First-principles data

Task: estimate the rev-vdW-DF2 result for the band of the rock of CH3 bonded to Si (mixed with the wag of SiH2 bonded to C and Ge; Si-C stretch of CH3 bonded to Si; the lower in wavenumber of 2 such; one mode per cell) at the reacting site after the step SiH3CH3(g) → SiH2CH3* + H* (at the two atoms of one dimer (bare Ge and bare Ge)) on Si(001)-(2×1) surface terminated with hydrogen except at the reaction site (lateral cell size 2.4 nm²) (remark: the product may have lower forms).
Answer: ν̃_harm 653 cm-1

Task: estimate the rev-vdW-DF2 result for Ni(CH₂CCH₂) on the Si-terminated (111) surface of NiSi₂.
Answer: nearest-neighbour Ni_ads–Si_surf distance 2.25 Å, shortest bond from adsorbate Ni to surface Ni 2.59 Å, nearest-neighbour C_ads–Si_surf distance 1.90 Å, longest Ni-C bond length in the adsorbate 2.15 Å, longest C-H bond length in the adsorbate 1.11 Å and r_max(C–C), adsorbate-internal bonds 1.54 Å

Task: estimate the HSE06 on r2SCAN geometries result for an In atom (bonded to 7 O; to 6 O without the defect; 3.54 Å from the defect) at interstitial H (charge -1; as a hydroxyl; nearest metals In at 2.6 Å, In at 2.6 Å, In at 2.6 Å, In at 2.8 Å and In at 3.1 Å) in amorphous In-Ga oxide (In:Ga = 3:1) (remark: such values missed their lab check, which had only other elements; a learned potential made the glass; it may ionize in a larger cell; metals trap two of the electrons, and in HSE06 such forms are almost never as stable as charge +1; includes a lasting rearrangement of the glass).
Answer: ¹¹⁵In NQCC (C_Q) 165 MHz

Q: What does r2SCAN+rVV10 give for the etch step *Ga + *NH2 + HF(g) → *Ga-F + NH3(g) (HF turning NH2 into NH3; once the site has reacted with 1 HF) on OH/H-terminated GaN(101̄0) (one OH per surface Ga, one H per surface N) (periodic slab with a lateral area of 0.99 nm²) (remark: the saddle covers only a later part of the step)?
A: The ΔE_ZPE, adsorbed reactant to TS is -0.02 eV and the zero-point correction to the barrier measured from the separated reactants is 0.04 eV.

Task: estimate the HSE06-D3(BJ)//r2SCAN+rVV10 result for the reaction Hf* + 4 F* + 3 SiCl4(g) → Hf vacancy + HfFCl3(g) + 3 SiFCl3(g) at a top Hf atom (originally bonded to already come out onto the surface, 6.3 Å from its site, and has 6 F) on fluorinated (1̄11)-oriented slab of monoclinic HfO₂ with 18.3 × 10¹⁴ fluorine atoms per cm² (after surface restructuring, in a cell of 1.31 nm²) (remark: r2SCAN+rVV10 missed its lab check on which materials etch; the surface has many rebuilt forms, and lower ones may exist; the surface is metastable, as it has a lower form).
Answer: net reaction energy per atom removed 1.71 eV

Q: What does BEEF-vdW on rescaled rev-vdW-DF2 geometries give for C in place of one Ru atom in the top plane of the Al/Ru-terminated RuAl(110) surface (C relaxes off the site) (remark: the same calculation in rev-vdW-DF2 missed its lab check on pure metals)?
A: The substitution energy E_subst with CH₄ gas minus 2 H₂ as the C source and solid Ru as the Ru sink is 2.66 eV and the segregation energy E_seg with respect to the same type of site at a depth of 4.2 Å (negative if this site is favoured) is -1.60 eV.

Task: estimate the rev-vdW-DF2 result for the reaction Ti(CH3CH(CH3)O)2(NH)* → Ti(CH3CH(CH3)O)2N* + H* on N/Ti-terminated TiN(100) (remark: this method puts whole depositions too far uphill).
Answer: reaction energy at infinite separation of the adsorbed species 0.73 eV

Q: What does r2SCAN+rVV10 give for Mg-Sn co-doped wurtzite AlN with 8.33% Mg and 8.33% Sn on the cation sites (unstressed, disorder represented by a single Al₄₀Mg₄Sn₄N₄₈ quasirandom cell)?
A: The mean in-plane Born effective charge of N (plane normal to c) is -2.54 e and the mean Z*_33 of N (3 ∥ c) is -2.70 e.

Task: estimate the rev-vdW-DF2//r2SCAN+rVV10 result for the reaction 1/2 S2(g) → S(surface) on Mo(110) surface carrying 3.6 adsorbed sulfur atoms per nm², with no termination before adsorption (lateral cell area of 0.84 nm²) (remark: r2SCAN+rVV10 missed its lab check).
Answer: avg. reaction energy, zero to current coverage -3.89 eV and average reaction energy from 1.2 per nm² to this coverage -3.96 eV

Task: estimate the r2SCAN+rVV10//rev-vdW-DF2 result for PH/RhAl(110) with mixed Al/Rh termination (remark: the same calculation in rev-vdW-DF2 missed its lab check).
Answer: formation energy referenced to gas-phase PH₃ and H₂ -1.26 eV

Q: What does optB88-vdW//r2SCAN+rVV10 give for the reaction [C8H17S]* + Mo(CO)6 → [C8H17S]Mo(CO)5* + CO at a full inhibitor layer of 1-octanethiol (bound by OctSH + OH* → C8H17S* + H2O; 4.5 per nm²) on a-Al₂O₃ with a surface OH coverage of 7.2 per nm² (lateral cell area: 1.11 nm²) (remark: not checked against measurements; one patch of a glass that a learned potential made; the slab has a lower form)?
A: The ΔE, separated reactants → adsorbed products is 2.06 eV.

Q: What does B2GP-PLYP-D3(BJ)//ωB97X-D3(BJ) give for dissociative electron capture by gaseous SiCl₂ to give SiCl⁻ and atomic chlorine (remark: not checked against measurements)?
A: The 0 K thermochemical limit for the reaction is 3.22 eV.

Q: What does PBE0-D3(BJ)/SMD//B3LYP-D4 give for Si–N bond cleavage by F⁻ in the silicon nitride cluster model Si(NHSiH₃)(OH)₂-NHSiH₃ in aqueous solution (3 additional explicit water molecules, 1 M etchant, associative mechanism) (remark: this method missed its lab check; ωB97M-V's Si-N barriers are far below those from measured etch rates)?
A: The Gibbs free energy barrier at 25 °C (largest rise from the reactants or any preceding minimum) is 64.1 kJ mol⁻¹ and the common logarithm of the transition-state theory (TST) rate per bond per second in 1 molar etchant at 25 °C is 1.6.

Task: estimate the r2SCAN+rVV10 result for the reaction Ru(chd)(CO)3 → C9H7O3Ru* + H* (by C-H scission; Ru(chd)(CO)3 = tricarbonyl(1,3-cyclohexadiene)ruthenium) at a full inhibitor layer of ethanol (bound by EtOH → C2H5O* + ½ H2; 5.7 per nm²) on bare Ru(0001) (1.57 nm² cell) (remark: an unconfirmed saddle; the inhibitors move aside, over an unknown barrier).
Answer: partial charge of the reacting Ru atom at the transition state from Bader analysis 0.02 e, partial charge of the reacting C atom at the transition state from Bader analysis -0.04 e and partial charge of the reacting H atom at the transition state from Bader analysis -0.18 e

Task: estimate the DFT-r2SCAN result for an O atom (bonded to 4 In and 1 Zn at 1.97 to 2.55 Å) in amorphous 5:1:6 indium-gallium-zinc oxide (quenched, defect-free, sample ID 1) (remark: such values missed their lab check; a learned potential made the glass).
Answer: ¹⁷O quadrupole coupling C_Q (eQV_zz/h) -1.73 MHz and η (EFG) 0.26

Q: What does B3LYP-D4/C-PCM with no outer waters give for [WO(C₆H₄O₂)(OH)₂(H₂O)] dissolved in water (distorted octahedral, singlet, ligand bound by 2 phenolic O; ligand, in any protonation state: catecholate)?
A: The maximum harmonic vibrational wavenumber is 3818 cm-1.